DFT results

## bare Cu(111) surface, ordered monolayer of the sulfonic acid C10H5F17O3S (R-SO3H → RSO3* + ½ H2, R = 1H,1H,2H,2H-perfluorodecyl), molecules packed at 3.04 per nm², 1 to a cell
rev-vdW-DF2 results
remark: this kind of calculation missed its lab check; such tilts were far too large
tilt of the tails from the surface normal: 42 degrees